Simulation summary

Formula	Space group	Case	Theory	Electron effective mass [m_e]
PbSiS₄	I-4	at 6 GPa	GLLB-SC	0.32